DFT results

| compound | space group | case | method | remark | energy of the overall reaction per atom removed [eV] |
|---|---|---|---|---|---|
| bulk InF3 | R-3c | etch reaction InF3(s) + 2 Hhfac(g) → InF(hfac)2(g) + 2 HF(g) | HSE06-D3(BJ)//r²SCAN+rVV10 | only r2SCAN+rVV10 has a lab check's verdict | 2.04 |
| Al2O3 in its bulk form | R-3c | etch reaction 1/2 Al2O3(s) + 3 HCl(g) + 2 NH3(g) → AlCl3(NH3)2(g) + 1.5 H2O(g) | RPBE//r²SCAN+rVV10 | only r2SCAN+rVV10 has a lab check's verdict | -1.48 |
| ZrO2(-111) (monoclinic, fluorinated surface, 18.0 F/nm²) | - | reaction Zr* + 4 F* + 2 HI(g) → Zr vacancy + ZrF2I2(g) + 2 HF(g) at a top Zr atom (originally bonded to already come out onto the surface, 6.4 Å from its site, and has 6 F), in a rebuilt form of the surface, 1.33 nm² cell | rev-vdW-DF2//r²SCAN+rVV10 | r2SCAN+rVV10 missed its lab check on which materials etch; the surface has many rebuilt forms, and lower ones may exist; the surface is metastable, as it has a lower form | 2.73 |
| YF3 (010) | - | reaction Y* + 3 F* + 2 HCl(g) → Y vacancy + YFCl2(g) + 2 HF(g) at a top Y atom (originally bonded to 8 F), 1.66 nm² cell | HSE06-D3(BJ)//r²SCAN+rVV10 | r2SCAN+rVV10 missed its lab check on which materials etch | 5.90 |
| clean NiO(100) | - | reaction Ni* + 2 HCOOH(g) → Ni vacancy holding 2 H + Ni(HCOO)2(g) at a top Ni atom (originally bonded to 5 O), 1.38 nm² cell | rev-vdW-DF2//r²SCAN+rVV10 | r2SCAN+rVV10 missed its lab check on which materials etch; another spin state is close in energy | 0.85 |
| ScF3 in its bulk form | Pm-3m | etch reaction ScF3(s) + 2 CO(g) → ScF3(CO)2(g) | rev-vdW-DF2//r²SCAN+rVV10 | only r2SCAN+rVV10 has a lab check's verdict | 2.24 |
| SnF4 (001) | - | reaction Sn* + 4 F* + 3 SiCl4(g) → Sn vacancy + SnFCl3(g) + 3 SiFCl3(g) at a top Sn atom (originally bonded to 6 F), 1.65 nm² cell | HSE06-D3(BJ)//r²SCAN+rVV10 | r2SCAN+rVV10 missed its lab check on which materials etch | 1.34 |
| fluorinated anatase TiO2(101), with 10.3 F per nm² | - | reaction Ti* + 4 F* + 4 Hacac(g) → Ti vacancy + Ti(acac)4(g) + 4 HF(g) at a top Ti atom (originally bonded to 4 O and 2 F), 1.16 nm² cell | RPBE//r²SCAN+rVV10 | r2SCAN+rVV10 missed its lab check on which materials etch | 4.43 |
| CoCl2(10-14) | - | reaction Co* + 2 Cl* + 2 pyridine(g) → Co vacancy + CoCl2(py)2(g) (py = pyridine) at a top Co atom (originally bonded to 5 Cl), 1.49 nm² cell | rev-vdW-DF2//r²SCAN+rVV10 | not checked against measurements | -0.34 |
| (100) face of β-ZrF4 | - | reaction Zr* + 4 F* + 3 SiCl4(g) → Zr vacancy + ZrFCl3(g) + 3 SiFCl3(g) at a top Zr atom (originally bonded to 6 F), 1.54 nm² cell | RPBE//r²SCAN+rVV10 | r2SCAN+rVV10 missed its lab check on which materials etch | -0.01 |
| chlorinated m-HfO2(-111), Cl areal density 9.2 × 10¹⁴ cm⁻² | - | reaction Hf* + 4 Cl* + 2 H(Me2amd)(g) → Hf vacancy + HfCl2(Me2amd)2(g) + 2 HCl(g) (Me2amd = N,N'-dimethylacetamidinate) at a top Hf atom (originally bonded to 4 O and 3 Cl), 1.31 nm² cell | HSE06-D3(BJ)//r²SCAN+rVV10 | r2SCAN+rVV10 missed its lab check on which materials etch; includes the strain of a crowded layer; may include a rearrangement of the surface | 1.95 |
| fluorinated ZnO(10-10) in the wurtzite structure, 11.9×10¹⁴ F/cm² | - | reaction Zn* + 2 F* + 2 Hhfac(g) → Zn vacancy + Zn(hfac)2(g) + 2 HF(g) at a top Zn atom (originally bonded to 4 F and 1 O), 1.34 nm² cell | HSE06-D3(BJ)//r²SCAN+rVV10 | r2SCAN+rVV10 missed its lab check on which materials etch; a structure isn't fully relaxed; the surface is metastable, as it has a lower form | 1.28 |
| fluorinated β-Ga2O3(010), with 11.6 F per nm² | - | reaction Ga* + 3 F* + 3 Hhfac(g) → Ga vacancy + Ga(hfac)3(g) + 3 HF(g) at a top Ga atom (originally bonded to 3 F and 2 O), 1.37 nm² cell | r²SCAN+rVV10 | this method missed its lab check on which materials etch; the surface is metastable, as it has a lower form | 3.37 |
| LaF3(0001) | - | reaction La* + 3 F* + 3 Si(CH3)3(OCH3)(g) → La vacancy + La(OCH3)3(g) + 3 SiF(CH3)3(g) at a top La atom (originally bonded to 9 F), 1.33 nm² cell | r²SCAN+rVV10 | this method missed its lab check on which materials etch | 6.65 |
| LaCl3 (10-10) | - | reaction La* + 3 Cl* + NH3(g) → La vacancy + LaCl3(NH3)(g) at a top La atom (originally bonded to 8 Cl), 1.96 nm² cell | rev-vdW-DF2//r²SCAN+rVV10 | not checked against measurements | 3.31 |
| fivefold-coordinated site on the α-AlF3 (01-12) surface | - | reaction Al* + 3 F* + 2 Ga(NMe2)3(g) → Al vacancy + AlF(NMe2)2(g) + 2 GaF(NMe2)2(g) at a top Al atom (originally bonded to 5 F), 1.92 nm² cell | rev-vdW-DF2//r²SCAN+rVV10 | r2SCAN+rVV10 missed its lab check on which materials etch | 5.28 |